Computed values

Within r²SCAN on r²SCAN+rVV10 geometries, an N atom (in C8H24N4Ta; bonded to 2 C and Ta, and to W of the surface; one of 3 alike) of the adsorbed product of the step Ta(NMe2)5 → Ta(NMe2)4* + NMe2* on bare W(110) (coverage 0.88 per nm²) (remark: the product may have lower forms) is found to have a Bader charge of N (ground state) of -1.27 e, a Bader charge of N (with the core hole, counting its charge) of -1.21 e, an adsorbate's gain of Bader electrons with the core hole (which overstates the charge transfer) of 0.72 and a range of the initial-state N 1s shifts over the like atoms (highest less lowest) of 0.09 eV.